Simulation summary

DFT (PBE) predicts that Zn₂Zr₄NiPdIn₂ (space group Amm2, No. 38) has an average distance from Pd to its 9 nearest neighbors of 2.798 Å.